* cubic Cu (Fm$\bar{3}$m, No. 225), Mn_Cu-N_i pair, 108 atoms in the defect-free supercell: PBEsol on rescaled r2SCAN geometries (remark: not checked against measurements) E$_{b}$ of the most stable configuration found (E$_{b}$ > 0 for attraction) 0.801 eV